BaCuGa3 in I4mm, neutral H interstitial, 25-atom cell, from the pure elements; r²SCAN; E_form: -0.19 eV